DFT results

formula  space group  case  functional  remark  result
hexagonal PbZn2N  P63/mmc, No. 194  -  r²SCAN  -  E_f 0.21 eV/atom
Li18ZnNi3Mn4(CO3)8F18  P-1  -  harmonic phonons (r2SCAN, with PBEsol+U's Born charges)  -  DFT-r2SCAN zero point energy 85.2 meV atom⁻¹; maximum phonon energy ħω_max (r²SCAN) 1544 cm^-1; r2SCAN frequency of the softest cell-doubling mode (imaginary shown as negative) 31 cm^-1; r2SCAN ratio of the top to the bottom of the first phonon gap (1 if gapless) 1.02
rhombohedral Al9O3N7  R3m, No. 160  -  r²SCAN  -  E_f -2.00 eV/atom
orthorhombic CoNi2CsO6  Cmcm, No. 63  temperature: 300  r2SCAN+U  -  largest principal value of the r2SCAN+U BTE lattice thermal conductivity tensor at room temperature 81.48 W m⁻¹ K⁻¹; κ_l,avg (300 K, isotopically pure, BTE, r²SCAN+U) 55.28 W m⁻¹ K⁻¹; relative weight of four-phonon processes in the scattering of heat-conducting phonons at room temperature (r2SCAN+U Boltzmann transport) 5.7 %; Λ_50 (r2SCAN+U phonon BTE, 300 K) 64.2 nm; κ_L along a at room temperature (BTE, r2SCAN+U) 68.01 W m⁻¹ K⁻¹; b-axis κ_L at room temperature from the phonon BTE with r2SCAN+U 81.48 W m⁻¹ K⁻¹
trigonal Au5Sb7  P-3m1, No. 164  -  r²SCAN  -  calculated density 10.24 g/cc; cohesive energy E_c 2.86 eV/atom; D(E_F) 0.394 per eV per atom
monoclinic Sn2Ti5Cu7Na14O28  C2/m, No. 12  -  r2SCAN+U  -  E_f -2.02 eV/atom
tetragonal Ti10Co2N5I3  P-4m2, No. 115  wavelength: 555, thickness: 200  r2SCAN, from the optical spectrum  -  ω_p,intra 2.64 eV
Ti4V5MnFe14Si8  F-43m  -  r²SCAN  the magnetic order is undecided  net magnetic moment μ 0.07 μ_B/atom